amorphous SiO2 with 4.1 OH/nm², reaction O-H* + Ru(acac)2(CO)2 → O-Ru(acac)(CO)2* + Hacac (Ru(acac)2(CO)2 = bis(acetylacetonato)dicarbonylruthenium) at a full inhibitor layer of bis(dimethylamino)dimethylsilane (bound by SiMe2(NMe2)2 + H* → SiC4H12N* + C2H7N; 2.1 per nm²), less one molecule per cell,, 1.45 nm² supercell by rev-vdW-DF2//r2SCAN+rVV10 (remark: not checked against measurements; one patch of a glass that a learned potential made; the reference layer relaxed to a lower form; the slab has a lower form) → TS energy relative to separated reactants 0.93 eV, activation barrier from the adsorbed state 1.88 eV, transition-state energy difference between the inhibited and uninhibited surfaces (inhibited − uninhibited, each at its best site) 1.06 eV, reaction energy to the adsorbed products, relative to the separated reactants 0.22 eV, ΔE, separated reactants → separated products 1.02 eV
amorphous In-Ga-Zn oxide (In:Ga:Zn = 4:1:1), O atom (neighbours Ga at 1.81 Å (which has 4 O), In at 2.18 Å (6 O), In at 2.20 Å (5 O); 2.52 Å from the defect) at an O vacancy (charge +2; the missing O was bonded to 3 In and 1 Ga; nearest metals In at 2.2 Å, Ga at 2.2 Å, In at 2.4 Å, In at 2.7 Å and Zn at 3.0 Å) by HSE06 ΔSCF on r2SCAN geometries (remark: not checked against measurements; a learned potential made the glass; includes a lasting rearrangement of the glass; without the cell's charged background, about 0.2 eV higher per unit of positive charge) → O 1s binding energy relative to the average for oxygen in the defect-free film 0.30 eV
polar Pca2₁ phase of ZrO2 with 3.12 cat.% Zn and compensating vacancies on 1.56% of O sites, (111) film with εxx = εyy = +2% in the film plane, one quasirandom Zr31ZnO63 supercell, monodomain, index 1 for the long axis, index 3 for the polarization direction relative to fluorite by DFT-LDA (remark: not checked against measurements) → piezoelectric constant e33 -1.23 C/m², piezoelectric constant e31 -1.22 C/m², piezoelectric constant e32 -1.85 C/m², piezoelectric constant e15 -0.11 C/m², piezoelectric constant e24 0.95 C/m²
layer of I adatoms on the Si-terminated (110) surface of Mo3Si, surface cell area 1.35 nm² by r2SCAN+rVV10//rev-vdW-DF2 (remark: not checked against measurements) → average formation energy per adsorbed species at 0.7 per square nanometre, relative to I2 in the gas phase -1.51 eV, average formation energy per adsorbed species at 1.5 per square nanometre, relative to I2 in the gas phase -1.54 eV, average formation energy per adsorbed species at 4.4 per square nanometre, relative to I2 in the gas phase -1.59 eV, average formation energy per adsorbed species at 5.2 per square nanometre, relative to I2 in the gas phase -1.60 eV, average formation energy per adsorbed species at 5.9 per square nanometre, relative to I2 in the gas phase -1.62 eV, average formation energy per adsorbed species at 6.7 per square nanometre, relative to I2 in the gas phase -1.46 eV
unsupported 6-cation-layer HfO2 (010) slab cleaved from the monoclinic P21/c phase, 2 HF(ads) per side per cell, cell area 26 Å² by one-shot HSE06 on r2SCAN+rVV10 orbitals and geometries (remark: this method missed its lab check; sensitive to the arrangement of H; the k-mesh can miss a band edge) → E_vac − E_VBM(bulk) averaged over both surfaces 8.29 eV
Sn-doped SiGe (F-43m, 3.7×10²⁰ cm⁻³, 1.56% of Si sites substituted), ordered alloy, periodically repeated neutral dopants, lattice constants fixed at the undoped r2SCAN values, no SOC by LAK on r2SCAN geometries (remark: the same calculation in HSE06 missed its lab check) → theoretical shift in bandgap energy from the undoped to the doped crystal (host-like band edges) -0.022 eV
non-crystalline In–Ga–Zn oxide with [In]:[Ga]:[Zn] = 2:1:1, O atom (of a hydroxyl; neighbours In at 2.18 Å (which has 5 O), In at 2.28 Å (6 O), In at 2.38 Å (5 O); H at 0.977 Å; 0.98 Å from the defect) at interstitial H (charge +1; as a hydroxyl; nearest metals In at 2.6 Å, Ga at 2.6 Å, In at 2.7 Å, Ga at 2.8 Å and In at 2.8 Å) by HSE06 ΔSCF on r2SCAN geometries (remark: a learned potential made the glass; without the cell's charged background, about 0.2 eV higher per unit of positive charge) → O 1s binding energy relative to the average for oxygen in the defect-free film 1.78 eV
CoSi (space group P213), (201) surface, outer planes as cut: Si/Si/Co/Co at depths of 0.0/0.3/0.4/0.6 Å by rev-vdW-DF2 (remark: not checked against measurements) → WF 4.84 eV [experimental value: CoSi (P213): work function = 4.87 eV (polycrystal)]
non-crystalline In-Zn oxide of metal composition In:Zn = 1:3, O atom (bonded to 4 Zn; 3.06 Å from the defect) at an O vacancy holding one H (charge +1; as H on metal; the missing O was bonded to 4 Zn; nearest metals Zn at 1.7 Å, Zn at 2.0 Å, Zn at 2.4 Å, Zn at 2.6 Å and Zn at 3.4 Å) by LAK on r2SCAN geometries (remark: such values missed their lab check; a learned potential made the glass; includes a lasting rearrangement of the glass) → oxygen-17 quadrupolar coupling C_Q -2.00 MHz
an isolated pair of neutral H and He atoms, lowest electronic state found, spin-unrestricted by scalar-relativistic r2SCAN → ⟨S²⟩ value at R = 0.6 Å 0.75, ⟨S²⟩ value at R = 0.7 Å 0.75, ⟨S²⟩ value at R = 0.8 Å 0.75, ⟨S²⟩ value at R = 0.9 Å 0.75, ⟨S²⟩ value at R = 1 Å 0.75, ⟨S²⟩ value at R = 1.1 Å 0.75
amorphous In-Ga-Zn oxide (In:Ga:Zn = 2:1:3), O atom (bonded to 2 In and 1 Zn; to 3 In and 1 Zn without the defect; 3.04 Å from the defect) at an O vacancy holding one H (charge +1; as H on metal; the missing O was bonded to 1 In and 2 Zn; nearest metals Zn at 2.0 Å, Zn at 2.2 Å, In at 2.5 Å, Zn at 3.0 Å and In at 3.1 Å) by r2SCAN meta-GGA (remark: such values missed their lab check; a learned potential made the glass) → oxygen-17 quadrupolar coupling C_Q 5.55 MHz, EFG asymmetry parameter η 0.07
splitting of Rh(CO)3* into co-products Rh(CO)2* and CO* on the (111) face of rhodium by RPBE//rev-vdW-DF2 (remark: this method puts whole depositions too far uphill) → reaction energy relative to isolated adsorbed species, without coadsorbate interactions -0.17 eV
c-BN, interstitial P atom (P_{i}), q = +1, without phonon-carrier scattering by PBEsol (partly with r2SCAN force constants) + T-matrix and Boltzmann transport (remark: the same calculation in r2SCAN missed its lab check on dopants that give free carriers; the defect's scattering is probably a little low; rough, as it's largely extrapolated to long waves) → κph (T = 300 K, n_def = 1 × 10²¹ cm⁻³) 68.4 W m-1 K-1
Al3Zr (space group #221), random vacancies on the Al sublattice, Al-site fraction 8%, overall site fraction 5.8/100, no phonons, direction-averaged by LDA + Kubo-Greenwood on PBEsol geometries (remark: not checked against measurements) → residual electrical resistivity 35.1 μΩ-cm, specific residual resistivity of the defects ρ0/c 6.1 μΩ cm per % of sites
a-InGaZnO4 obtained at a quenching rate of 270 K ps⁻¹, Ga atom (neighbours O at 1.86, 1.92, 1.93 and 2.20 Å; H at 1.59 Å; nearest metal Zn at 2.94 Å; 1.59 Å from the defect) at interstitial H (charge -1; as H on metal; nearest metals Ga at 1.6 Å, Zn at 2.3 Å, Zn at 2.5 Å, In at 3.1 Å and Ga at 3.1 Å) by LAK on r2SCAN geometries (remark: such values missed their lab check; a learned potential made the glass; usually not the lowest form at this charge) → ⁷¹Ga C_Q -25.9 MHz, EFG asymmetry parameter η 0.53
wurtzite GaN (space group P63mc), Zr on Ga's site by HSE06 + a hydrogenic model with r2SCAN's band mass (remark: less sure for a partly filled d or f shell; the host's gap may be too narrow; this method missed its lab check) → transition level ε(+1/0) measured from the VBM 3.19 eV, donor ionization energy (+1/0) 0.03 eV
TiN (space group Fm-3m), in shear on (110) along [001], other stresses relaxed by r2SCAN meta-GGA → effective elastic constant of the slowest sound wave at shear strain γ = 21% 103.6 GPa, effective elastic constant of the slowest sound wave at shear strain γ = 28% 47.5 GPa
gas-phase reaction Zr(iBu)4 → ZrH(iBu)3 + Me2C=CH2 by transition-state theory on ωB97M(2)//PBE0-D3(BJ) (remark: not checked against measurements; the saddle lies below the separated products) → log10 of the high-pressure-limit unimolecular rate constant k∞ in s⁻¹ at 200 °C 2.1, log10 of the high-pressure-limit unimolecular rate constant k∞ in s⁻¹ at 300 °C 4.0, log10 of the high-pressure-limit unimolecular rate constant k∞ in s⁻¹ at 400 °C 5.4
NO on a tetragonal MoSi2(110) surface terminated by both Mo and Si atoms by RPBE//rev-vdW-DF2 (remark: the same calculation in rev-vdW-DF2 missed its lab check on binding energies; some starts fell apart, so it may be short-lived) → harmonic Gibbs free energy of adsorption at 10 Pa and 200 °C -1.03 eV, harmonic Gibbs free energy of adsorption at 10 Pa and 300 °C -0.77 eV, harmonic Gibbs free energy of adsorption at 10 Pa and 400 °C -0.51 eV
bare anatase TiO2(101) slab, ordered monolayer of the alcohol C18H38O (R-OH → RO* + H*, R = octadecyl, H* on a surface anion), coverage 5.17 molecules nm⁻², 2 per surface cell by optB88-vdW on rev-vdW-DF2 geometries (remark: this kind of calculation missed its lab check; such changes were mostly too negative; protons moved, so the layer isn't quite the equation's product) → ΔWF upon coating (vacuum-level offset, band bending not included) -1.77 eV
cleavage of the Ga–Sb bond by HF in water for the GaCl2(H2O)-SbH2 cluster model of GaSb, with 3 extra explicit water molecules and 1 M etchant, route where the new group first attaches to the metal by r2SCAN-D4/SMD//B3LYP-D4 (remark: this method missed its lab check; includes the metal's uptake of water; the metal may hold too few waters) → Gibbs free energy of the reactant complex relative to the separated reactants at 25 °C -0.3 kJ/mol, Gibbs energy of activation for TS1 measured from the separated reactants (Ga-F formation and H transfer, 25 °C) 29.5 kJ/mol, relative free energy ΔG of IM1 at 25 °C (bond still intact, new ligand other than water at the metal centre, separated reactants taken as zero) -6.4 kJ/mol, G_rel of the 2nd TS (H transfer, 25 °C, reference: reactants at infinite separation) 66.3 kJ/mol, ΔG(IM2) relative to isolated reactants (bond unbroken, new metal-bound group other than H₂O, T = 25 °C) 51.3 kJ/mol, Gibbs energy ΔG of the Ga–Sb bond-breaking transition state TS3 at 25 °C referenced to infinitely separated reactants 49.2 kJ/mol
the gas-phase reaction TiCp(OMe)3 + H2O → Ti(OH)(OMe)3 + CpH by ωB97M-V//PBE0-D3(BJ) (remark: not checked against measurements; the barrier from the reactants' complex may be much higher) → one-step enthalpic barrier at 298 K, measured from the isolated reactants 82.2 kJ/mol, Δ‡G (one step, 298 K, 1 bar, from separated reactants) 129 kJ/mol, Δ‡G (one step, 500 K, 1 bar, from separated reactants) 160 kJ/mol, Δ‡G (one step, 700 K, 1 bar, from separated reactants) 191 kJ/mol
O vacancy with added 2 H near the interface of orthorhombic Hf0.5Zr0.5O2(100) on amorphous SiO2, 0.7 Å deep in the o-phase Hf0.5Zr0.5O2, relative to interface 1 by HSE06 hybrid DFT (remark: one site in one model; the passivant doesn't stay bonded at the defect; its depth differs with its charge) → net spin polarization N↑ − N↓ in charge state +3 1 μB, largest atomic Hirshfeld spin population, on Zr, charge state +3 0.38 μB
CH3F adsorbed on a β-Si3N4(0001) surface terminated with 6.0 NH2 nm⁻² and 6.0 NH nm⁻², molecularly adsorbed at 0.67 per nm² by ωB97M-V//r2SCAN+rVV10 (remark: not checked against measurements) → energy of adsorption, negative when adsorption is favorable -0.29 eV